| Crystal | Symmetry | System | Theory | Remark | Isotropic ¹¹⁵In hyperfine coupling a [MHz] | Axial ¹¹⁵In hyperfine coupling b (A∥ = a + 2b) [MHz] |
|---|---|---|---|---|---|---|
| zinc blende InP | - | P self-interstitial (P(i)), charge 0, spin 1/2, about Cs symmetry, nucleus: In with 5 P at 2.53 to 2.93 Å, 2.93 Å from the atom with the most spin, mean of 2 alike | r²SCAN on HSE06 geometries | the isotropic part lacks core polarization; in a test radical the isotropic part was over 25% off the all-electron value | -25.2 | -5.98 |
| monoclinic InGaZnO4 | P2/m, No. 10 | Fe replacing Ga (Fe(Ga)), Ga and Zn ordered in rows, charge 0, spin 5/2, about Cs symmetry, nucleus: In with 6 O at 2.15 to 2.21 Å, 3.62 Å from the atom with the most spin, mean of 2 alike | DD-PBE0 on HSE06 geometries | the isotropic part lacks core polarization | 2.44 | 0.67 |
| bixbyite In2O3 | Ia-3, No. 206 | In vacancy (V(In)), charge 0, spin 1/2, on the In site with 6 O at a mean 2.19 Å, about C2 symmetry, nucleus: In with 6 O at 2.10 to 2.31 Å, 4.47 Å from the atom with the most spin, mean of 2 alike | r²SCAN on HSE06 geometries | the isotropic part lacks core polarization | -4.09 | 0.13 |
| corundum (Al2O3) | - | In replacing Al (In(Al)), charge +1, spin 1/2, about C1 symmetry, nucleus: In with 6 O at 1.99 to 2.37 Å, part of the defect, 2.37 Å from the atom with the most spin | HSE06 | the isotropic part lacks core polarization | -160 | 4.49 |
| diamond cubic Si | - | Zn–In defect pair (Zn(Si)–In(Si)), charge 0, spin 1/2, about Cs symmetry, nucleus: In with 3 Si at 2.52 to 2.54 Å and 1 Zn at 2.89 Å, part of the defect, 3.94 Å from the atom with the most spin | PBEsol on HSE06 geometries | the cell is far too small for this state; the isotropic part lacks core polarization | -28.5 | 16.6 |